Simulation summary

Cr6InSi (Pm-3), +2% biaxial strain in the (001) plane by DFT (PBEsol) → average DOS within approximately ±0.2 eV of the Fermi level 0.644 states/eV per atom, strain energy 12.47 meV/atom, average in-plane normal stress (+ tensile, − compressive) 7.906 GPa
PdFe₂B (Cmcm, #63) by DFT (PBEsol) → enthalpy of formation -0.17 eV/atom
IrGa (P2₁/c, #14) by r2SCAN meta-GGA → average DOS within approximately ±0.2 eV of the Fermi level 0.515 states/eV per atom
2H-YCuO2 (P63/mmc), -4.5% biaxial strain in the (0001) plane by HSE06 hybrid DFT → volume per atom 14.4 Å³ per atom
Ta₂CrGe₃C₆ (P3m1, #156), on the lattice of Ta2TiGe3C6 by MGGAC → average DOS within approximately ±0.4 eV of the Fermi level 0.247 states/eV per atom, spin polarisation of the electronic states near the Fermi level -1.12 %, largest local spin magnetic moment μ_spin 2.554 μ_B
TlNaBi₂Ti₄O₁₂ (Amm2, #38) by DD-RSH-CAM → calculated lowest direct bandgap 3.760 eV
Sc₆IrTeSe (P-62c, #190) by r2SCAN meta-GGA → enthalpy of formation -0.98 eV/atom
ZrTaCrC (P-6m2) by TPSS → average DOS within approximately ±0.2 eV of the Fermi level 1.126 states/eV per atom, spin polarisation of the electronic states near the Fermi level -4.20 %, largest local spin magnetic moment μ_spin 1.104 μ_B
Mn₄Ni₅ (I4/mmm, #139), +3% biaxial strain in the (001) plane by LDA (VWN) (remark: not the ground state) → magnetic moment 1.56 μ_B/atom
ScSCl (Pmmn) by PET-OMAD-S+D3(BJ) (machine-learned potential) → Voigt–Reuss–Hill shear modulus 25.00 GPa, isotropic Young's modulus in the Voigt–Reuss–Hill (VRH) scheme 61.39 GPa, Poisson's ratio from the Hill-averaged bulk and shear moduli 0.228
NpRh₂Ge₂ (I4/mmm, #139), +3% uniaxial strain along [001] by DFT (PBEsol) → magnetic moment 0.83 μ_B/atom
BeCd₄S₅ (R3m, #160) by PET-OMat-S (machine-learned potential) → Voigt–Reuss–Hill shear modulus 14.06 GPa, isotropic Young's modulus in the Voigt–Reuss–Hill (VRH) scheme 38.97 GPa, elastic stiffness constant C11 69.09 GPa, elastic stiffness constant C12 51.51 GPa, elastic stiffness constant C13 41.37 GPa, elastic stiffness constant C33 112.8 GPa